| Formula | Symmetry | System | Functional | Remark | Result |
|---|---|---|---|---|---|
| RbAg3Nb4O12 | Cm | - | r²SCAN | - | mean atomic volume 15.4 Å³/atom |
| trigonal ordered WBSe2.5S0.5 | P3m1 | carriers: holes | full matrix elements in PBEsol, on HSE06's bands | - | full-matrix-element hole mobility 620 cm² V⁻¹ s⁻¹ |
| orthorhombic Na4Mg4Bi3Sb | Pmc2_1 | - | HSE06 | - | calculated electronic band gap 0.73 eV |
| monoclinic TiNbS6 | Pm | element: Ti | r²SCAN+U+V | - | mean Hubbard parameter U from r2SCAN linear-response calculations 5.25 eV; r2SCAN linear-response inter-site V averaged over the ligands 0.33 eV |
| BaPdHg | P63/mmc | - | GGA-PBEsol | - | resistivity of a square wire of width 8 nm at 300 K 33.5 micro-ohm cm |
| tetragonal LiAgTe | P4/nmm | - | r²SCAN+rVV10 | without LO-TO splitting | top zone-centre optical mode 247 cm^-1 |
| tetragonal TiSnO4 | I4_1md | - | r²SCAN, of the electrons alone, at long wavelengths | - | index of refraction 2.316; double refraction 0.152 |
| tetragonal Li4RhH4 | I4/m | - | anisotropic Eliashberg theory in r²SCAN | - | Tc (anisotropic Eliashberg, r2SCAN) 0.1 K |